First-principles data

- Ni impurity in a Σ3 [1-10](112) symmetric tilt boundary of FCC Al, solute coverage of 1.28 nm⁻²: DFT-PBEsol (remark: the same calculation in r2SCAN missed its lab check) segregation energy from its most stable site in bulk Al (negative if bound) (most stable site) -0.67 eV